Calculated properties

We ran r2SCAN+rVV10 on a Mo atom (bonded to 6 C, and to 2 Al of the surface) of intact adsorbed Mo(CO)6 on bare RuAl(110) (coverage 1.00 per nm²) (remark: at best metastable, as a reacted form is lower) and found that its shortest bond length Mo-C is 2.01 Å, its longest bond length Mo-C is 2.39 Å, its shortest bond length Mo-Al (to the surface) is 2.83 Å, its longest bond length Mo-Al (to the surface) is 2.85 Å and its height above the adsorbate-free surface's top heavy atom is 2.3 Å.